Computed values

| Crystal | Symmetry | System | Functional | Remark | Result |
|---|---|---|---|---|---|
| Ga2Ge2AsTe | R-3m, #166 | - | G0W0 with spin-orbit coupling | - | calculated band gap 0.70 eV |
| InNbO4 | P2/c | (010) surface | DFT (r2SCAN) | - | surface energy 0.90 J/m2 |
| La4YON4 | Cm | (101) surface | r2SCAN+rVV10 | - | surface energy 1.03 J/m2 |
| Mn5Al8 | I4/m, #87 | - | DFT (r2SCAN) | - | density 4.46 g/cm³; energy above competing phases 44 meV/atom; cohesive energy 3.69 eV/atom; states at Fermi level 0.38 per eV per atom |
| HfZr2S | P42/n | - | DFT (r2SCAN) | - | formation energy -0.82 eV/atom |
| Ba8HfIr4Ta3O24 | Pm-3m, #221 | (110) face | DFT (r2SCAN) | - | surface energy 1.59 J/m2 |
| Ni43Au14Al2 | P-3, #147 | - | DFT (r2SCAN) | the magnetic order is undecided | largest atomic moment 0.86 μB; magnetisation 0.49 T |
| CoNi2 | P-3m1, #164 | - | OFR2 | - | net magnetic moment 1.00 μB/atom |
| Hg4Ti6Ta4O25 | P-1, #2 | - | r2SCAN+U | the crystal is unstable | energy to give off O2 1.29 eV per molecule |
| ScZr2Al | P4/mmm, #123 | (001) face | DFT (r2SCAN) | - | surface energy 1.61 J/m2 |
| takedaite (tricalcium diborate) | - | - | r2SCAN0 | - | calculated band gap 7.93 eV |
| ScInTe2 | R-3m, #166 | - | r2SCAN+rVV10 | - | mean surface energy of the equilibrium shape 0.39 J/m²; share of the equilibrium shape on its main form of face 41 %; flatness of the equilibrium shape 1.56; elongation of the equilibrium shape 1; sphericity of the equilibrium shape 0.89; formation energy of a 5 nm particle -0.890 eV per atom |
| Bi4Te5S | Cm, #8 | - | vdW-DF-cx | - | net magnetic moment 0.00 μB/atom |
| LiCu2AsS4 | I-42m, #121 | - | hybrid DFT (HSE06) | - | volume 19.1 Å³/atom |
| La3AlSe6 | Cmc21, #36 | As_Se center | r2SCAN, against HSE06's band edges | - | dopant acceptor level above the valence-band top 0.71 eV; defect's deepest level, from the nearer band edge 0.71 eV |
| LiTlHgZnS4 | I-4, #82 | - | hybrid DFT (HSE06) | - | calculated band gap 1.71 eV |
| La15Cu16PdO48 | Cm, #8 | - | r2SCAN+U | - | shear modulus 74 GPa; Young's modulus 192 GPa |
| Ho2Sn2O7 | Fd-3m | - | r2SCAN+rVV10, averaged at 300 K | - | mean hole mass 1.82 mₑ |
| Li4Ba3SrAs4 | P-3m1, #164 | - | DFT (r2SCAN) | - | volume 26.4 Å³/atom |
| CsMnN2 | Fd-3m | - | DFT (r2SCAN) | the magnetic order is undecided | net magnetic moment 0.00 μB/atom |
| Pt2AuAl | I4/mcm, #140 | - | DFT (r2SCAN) | - | density 16.59 g/cm³; cohesive energy 5.18 eV/atom; states at Fermi level 0.126 per eV per atom |
| YBi2O4I | P4/mmm, #123 | - | DFT (r2SCAN) | - | electronic permittivity by r2SCAN 5.99 |
| B20 CoSi | P213 | (100) surface | DFT (r2SCAN) | - | adsorption energy of whole CH4 in r2SCAN -0.15 eV |
| BaGa2Te2Se2 | Cccm, #66 | - | r2SCAN+rVV10 | - | net magnetic moment 0.00 μB/atom |
| MnHfN | P21/m, #11 | - | DFT (r2SCAN) | - | formation energy -1.24 eV/atom |
| SmRh2Ge2 | P4/nmm, #129 | - | DFT (r2SCAN) | 4f levels left out | calculated band gap 0.00 eV |
| Ni16Si7PoO32 | Cm | - | r2SCAN+U | - | formation energy -1.88 eV/atom |
| cubic PbTiO3 | Pm-3m | - | hybrid DFT (HSE06) | - | calculated band gap 2.73 eV |
| Ag2Al3C | P-3m1 | (01-12) surface | DFT (r2SCAN) | - | work function 4.02 eV |
| Ba3PtV4(PO4)8 | P1, #1 | - | r2SCAN+U | - | bulk modulus 63 GPa |
| Zn4Ta2O9 | P-3c1 | - | DFT (r2SCAN) | - | density 7.77 g/cm³; energy above competing phases 31 meV/atom; cohesive energy 5.46 eV/atom |
| CsRbSn2P2 | P3m1, #156 | - | DFT (r2SCAN) | - | electronic permittivity by r2SCAN 8.07 |